{"compound": "TlSe-type In0.5Ga0.5Te", "system": "+2% uniaxial deformation along [100]", "method": "GGA-PBEsol", "strain energy E_s [meV atom⁻¹]": 1.202, "uniaxial stress (tension positive) [GPa]": 0.703}
{"compound": "rhombohedral sodium indium chloride (Na3InCl6)", "space_group": "No. 146", "method": "PET-OMat-S (machine-learned potential)", "formation energy from the elements [eV per atom]": -1.71}
{"compound": "tetragonal SbOBr", "space_group": "No. 129", "system": "(001) biaxial strain, ε = +4.5%", "method": "HSE06+D3", "calculated electronic band gap [eV]": 2.01}
{"compound": "orthorhombic intermetallic Cr2Ir", "space_group": "No. 63", "system": "(001) biaxial strain, ε = +1.5%", "method": "r²SCAN", "strain energy E_s [meV atom⁻¹]": 6.715, "average in-plane normal stress (+ tensile, − compressive) [GPa]": 5.560}
{"compound": "orthorhombic HfNb3CN2", "space_group": "No. 44", "method": "r²SCAN", "V/N [Å³ per atom]": 12.5}
{"compound": "VZnHgGa", "space_group": "Amm2", "method": "PET-OMat-S (machine-learned potential)", "V/N [Å³ per atom]": 16.3}
{"compound": "hexagonal intermetallic VMnCo6", "space_group": "No. 187", "method": "PET-OMat-S (machine-learned potential)", "V/N [Å³ per atom]": 10.6}
{"compound": "tetragonal intermetallic Co2MnAl4", "space_group": "No. 107", "method": "vdW-DF-cx", "remark": "not the ground state; doubtful", "calculated electronic band gap [eV]": 0.00}
{"compound": "IrSiP", "space_group": "Pmn21", "system": "-0.75% biaxial strain in the (010) plane", "method": "mBEEF", "strain energy E_s [meV atom⁻¹]": 2.109, "average in-plane normal stress (+ tensile, − compressive) [GPa]": -2.993}
{"compound": "tetragonal hafnium vanadium antimonide (HfVSb)", "space_group": "No. 139", "system": "(110) biaxial strain, ε = -0.5%", "method": "PBEsol+DMFT", "maximum long-time d-shell magnetic moment in the paramagnetic phase [μ_B]": 0.238, "largest instantaneous d-electron local moment [μ_B]": 1.844, "quasiparticle mass renormalisation": 1.220}
{"compound": "trigonal NaMgAsI6", "space_group": "No. 149", "method": "SevenNet-l3i5+D3(BJ) (machine-learned potential)", "Hill-averaged shear modulus G_H [GPa]": 9.33, "isotropic Young's modulus in the Voigt–Reuss–Hill (VRH) scheme [GPa]": 24.55, "elastic stiffness constant C11 [GPa]": 38.48, "elastic stiffness constant C12 [GPa]": 17.76, "elastic stiffness constant C13 [GPa]": 14.03, "elastic stiffness constant C33 [GPa]": 32.69}
{"compound": "rhombohedral intermetallic Co3Sn2AgIn2", "space_group": "No. 160", "system": "using the Co3Ni2AgIn2 cell parameters", "method": "r²SCAN", "average nearest-neighbour interatomic distance [Å]": 2.581, "avg. NN distance at the Sn site (14 neighbors) [Å]": 2.820}